Simulation summary

Within r2SCAN+U and HSE06, CuCoP2O7 in P1 is found to have a static dielectric constant ε0 of 10.3.
orthorhombic MgCa2AsP in Cmc21 was studied in r2SCAN, where its static dielectric constant ε0 equals 14.5.
Within r2SCAN, monoclinic HgHo2O4 in C2/m is found to have a static dielectric constant ε0 of 13.5.
Within r2SCAN, orthorhombic Sr2BaO3 in Immm is found to have a static dielectric constant ε0 of 28.4.
Within r2SCAN and HSE06, monoclinic GaCuAgF6 in C2/c is found to have a static dielectric constant ε0 of 6.5.
Within r2SCAN and r2SCAN+rVV10, monoclinic ordered Sn0.25Ge0.75S in Pm is found to have a static dielectric constant ε0 of 21.3.
In the lab, MnO2 (P42/mnm) shows a static permittivity of 12.8 (pyrolusite). Within r2SCAN+U and HSE06, beta-MnO2 in P42/mnm is found to have a static dielectric constant ε0 of 21.9.
rhombohedral Mg2P2Se6 in R-3 was studied in r2SCAN and r2SCAN+rVV10, where its static dielectric constant ε0 equals 8.7.
Within r2SCAN, rhombohedral BiLaBa2O6 in R-3 is found to have a static dielectric constant ε0 of 26.5.
Within r2SCAN and HSE06, monoclinic MoEuO4F in P21/c is found to have a static dielectric constant ε0 of 10.5.
Within r2SCAN and r2SCAN+rVV10, rhombohedral Sn3Bi2Te6 in R-3m is found to have a static dielectric constant ε0 of 291.0.
Within r2SCAN+U and HSE06, Na2V(SO4)F3 in P-1 is found to have a static dielectric constant ε0 of 6.2.
Within r2SCAN, BaSeO3 in P21/m is found to have a static dielectric constant ε0 of 9.3.
Within r2SCAN, Rb3P6N11 in P4132 is found to have a static dielectric constant ε0 of 7.7.
triclinic PbBiO5P in P-1 was studied in r2SCAN, where its static dielectric constant ε0 equals 20.8.
BiSb3Te6 in R3m was studied in r2SCAN and r2SCAN+rVV10, where its static dielectric constant ε0 equals 131.0.
K2NaNiF6 in I4/mmm was studied in r2SCAN+U and HSE06, where its static dielectric constant ε0 equals 6.2.
In experiments on Ba(Eu0.5Nb0.5)O3 (alloy), the static permittivity is 40 (ceramic, microwave frequency). monoclinic NbEuBa2O6 in C2/c was studied in r2SCAN and HSE06, where its static dielectric constant ε0 equals 42.9.
orthorhombic HfGeTe4 in Cmc21 was studied in r2SCAN and r2SCAN+rVV10, where its static dielectric constant ε0 equals 16.5.
Within r2SCAN+U and HSE06, monoclinic WCaF5 in C2/c is found to have a static dielectric constant ε0 of 5.3.
Within r2SCAN, trigonal V2TiBaO8 in P-3m1 is found to have a static dielectric constant ε0 of 20.1.
In experiments on Hf3N4 (amorphous), the static permittivity is 30 (film, grown by atomic layer deposition). monoclinic Hf3N4 in C2/m was studied in r2SCAN, where its static dielectric constant ε0 equals 42.9.
orthorhombic NiMg2O4 in Imma was studied in r2SCAN+U, where its static dielectric constant ε0 equals 9.8.
Within r2SCAN+U and HSE06, Ba2Ni(BO3)2 in C2/m is found to have a static dielectric constant ε0 of 11.0.